First-principles data

ωB97M-V/SMD//B3LYP-D4 with no outer waters predicts that [Zn(NH₂OH)₃(H₂O)₃]²⁺(aq) (octahedral, singlet, ligand bound by 1 O on N and 2 amine N, protonated at O on N ×2 and amine N; ligand, in any protonation state: hydroxylamine) has a Zn charge in Knizia's intrinsic atomic orbital scheme of 1.54 e, a mean q_IAO per NH₂OH ligand of 0.08 e, an average intrinsic atomic orbital (IAO) charge per coordinated water molecule of 0.07 e and a most positive IAO partial charge among the hydrogen atoms of 0.435 e.